Task: estimate the optB88-vdW//r²SCAN+rVV10 result for tricarbonyl(1,3-cyclohexadiene)ruthenium adsorbed on clean (110) facet of Mo (1.12 nm² supercell) (remark: not checked against measurements).
Answer: adsorption energy for molecular (undissociated) adsorption, negative if favorable -4.84 eV

Task: estimate the transition-state theory on r²SCAN-D4//PBE0-D3(BJ) result for the gas-phase reaction Sn(NMe2)4 + NH3 → Sn(NH2)(NMe2)3 + HNMe2 (remark: not checked against measurements; the barrier from the reactants' complex may be much higher).
Answer: log10 of the rate per molecule in s⁻¹ at a co-reactant partial pressure of 100 Pa and 200 °C 0.3, log10 of the rate per molecule in s⁻¹ at a co-reactant partial pressure of 100 Pa and 300 °C 0.8 and log10 of the rate per molecule in s⁻¹ at a co-reactant partial pressure of 100 Pa and 400 °C 1.1

Task: estimate the DFT-r2SCAN result for a substitutional Al impurity at the C site in 4H-silicon carbide (site 2b, first coordination shell 4 × Si, average site–Si distance 1.88 Å) (remark: the spin is unsure).
Answer: number of unpaired electrons (q = +4) 1

Task: estimate the PW6B95-D3(BJ) on a saddle from the learned potential OrbMol-v2 result for vapor-phase SiH₂ insertion into a bond of Si₂H₆ producing Si₃H₈ (remark: not checked against measurements; DFT didn't confirm this saddle).
Answer: electronic energy change from the separated reactants to the transition structure on the singlet potential energy surface -78.0 kJ/mol

Q: What does B2GP-PLYP-D3(BJ)//ωB97X-D3(BJ) give for gaseous IrMeCl (name: chloro(methyl)iridium) (remark: not checked against measurements; a ground state's spin is unsure; not a one-electron transition, so may not be a spectrum's first strong band)?
A: The vertical ionization energy is 8.81 eV.

Q: What does PBEsol ΔSCF on r²SCAN+rVV10 geometries give for a surface O atom (bonded to 2 Hf, and to Si of the adsorbate; level with the adsorbate-free surface's top heavy atom) beside reacted SiMe3Cl (split into C3H9Si (on O) and Cl (on Hf)) on surface-fluorinated monoclinic HfO₂(001) bearing 7.6 bridging fluorine atoms per square nanometer (surface concentration Γ = 0.95 nm⁻²) (remark: its lab check passed, but had no case like this; one of several forms of this termination; the surface is metastable, as it has a lower form; other products may be lower)?
A: The EB(O 1s) (adsorbate-free surface E_vac = 0, calibrated to one experimental line) is 537.07 eV and the ΔEB(O 1s) relative to the substrate line is 0.55 eV.

Q: What does DFT-r2SCAN give for GaN in P63mc (wurtzite structure, under a constant hydrostatic pressure of 4 GPa, in tension along [2-1-10], other stresses relaxed, stress and strain counted from the hydrostatic state)?
A: The interatomic distance of the most elongated Ga-N neighbor pair at 25% strain in tension is 2.119 angstrom and the interatomic distance of the most elongated Ga-N neighbor pair at 26.2% strain in tension is 2.125 angstrom.

Task: estimate the ωB97M-V/SMD//B3LYP-D4 result for the oxidative attack of H₂O₂ on the Si–Sn bond of the SiF₃–SnH₃ cluster model of SiGeSn in water (stepwise oxidation mechanism, 3 additional explicit waters, etchant concentration 1 mol/L) (remark: this method missed its lab check).
Answer: free energy of the pre-reaction complex with respect to the isolated reactants at 25 °C 26.3 kJ/mol, free energy of TS1 (Si–O formation with H transfer) relative to the isolated reactants at 25 °C 36.9 kJ/mol, relative Gibbs energy of the intermediate adduct (25 °C, separated reactants taken as zero) 28.5 kJ/mol, relative Gibbs energy of TS2 at 25 °C (forming Sn–O, breaking Si–Sn and O–O, transferring H, separated reactants = 0) 72.0 kJ/mol and ΔGPC relative to isolated reactants (T = 25 °C) -460.7 kJ/mol

Q: What does rev-vdW-DF2 give for the reaction SiClI2* → SiClI* + I* on Co/Si-terminated CoSi(100)?
A: The Si–I distance in the transition state, breaking bond is 4.30 angstrom, the magnitude of the imaginary vibrational wavenumber at the saddle point, slab kept rigid is 17 cm^-1, the net Bader charge of the adsorbate at the transition state is -0.14 e and the zero-point energy correction to the forward activation energy is 0.00 eV.

Q: What does DFT-r2SCAN give for a Zn atom (bonded to 5 O at 2.00 to 2.40 Å) in a-InGaZnO₄ (cooling rate 3 K/ps) (quenched structure 5, no defects) (remark: such values missed their lab check; a learned potential made the glass)?
A: The ⁶⁷Zn quadrupole coupling constant (C_Q) is -22.1 MHz and the EFG asymmetry parameter η is 0.71.

Q: What does r²SCAN+rVV10 give for the etch step (*Si)SiCl3 → *SiCl + SiCl2(g) (SiCl2 leaving; once the site has reacted with 2 HCl) on H-terminated Si(100)-(2×1), one H per dimer atom (1.18 nm² surface cell)?
A: The ΔZPE of the barrier is -0.05 eV and the ΔZPE of reaction with the products at infinite separation is -0.07 eV.

Q: What does r²SCAN+rVV10 give for a free-standing (101) slab of polar orthorhombic (Pca21) ZrO₂ with 8 cation layers (polar c axis, -1.5% in-plane biaxial strain, unpassivated, face labels refer to the polarization before relaxation) (remark: not checked against measurements; the film left that phase as it relaxed, and what it became depends on the search; the k-mesh can miss a band edge)?
A: The ionisation energy of the positively polarised face is 6.16 eV, the E_vac − E_VBM at the negative polar surface is 6.15 eV, the χ (P⁺ surface) is 2.36 eV, the depth of the conduction band minimum below the vacuum level of the negative polar face is 2.35 eV and the theoretical E_gap (counting any surface states) is 3.8 eV.